Co$_{8}$WMoTa$_{2}$ (P$\bar{4}$m2) | MS2 | density of states within about 0.4 eV of the Fermi level 1.431 states/eV per atom
Ni$_{9}$Co$_{2}$Fe (P4/mmm), pressurized to 8 GPa | EAM (force field) | volume 10.5 Å³/atom
Pb$_{4}$GeS$_{2}$Se$_{3}$ (R$\bar{3}$m), -1.5% biaxial (11$\bar{2}$0) strain at constant perpendicular cell length | DFT (PBEsol) | energy relative to the unstrained cell 5.217 meV/atom | mean in-plane stress, positive in tension -2.229 GPa
TiHf$_{3}$S$_{4}$Se$_{4}$ (P$\bar{3}$m1), biaxially strained by +0.5% in the (0001) plane | r2SCAN+D3(BJ) | volume 23.0 Å³/atom
Al$_{2}$GaCo$_{3}$ (P4/mmm) | SCAN | density of states within about 0.4 eV of the Fermi level 0.494 states/eV per atom
Nb$_{11}$Ta (Immm), biaxially strained by -1% in the (010) plane | DFT (PBEsol) | density of states within about 0.4 eV of the Fermi level 1.386 states/eV per atom | energy relative to the unstrained cell 1.857 meV/atom | mean in-plane stress, positive in tension -1.590 GPa
BaCuSeF (P4/nmm) | DFT (PBEsol) | energy of formation -2.04 eV/atom
AlInS$_{2}$ (C2/c) | SevenNet-l3i5 (machine-learned potential) (remark: doubtful: it relaxed to a cell whose proportions differ from the given one's by over 8%) | energy of formation -0.84 eV/atom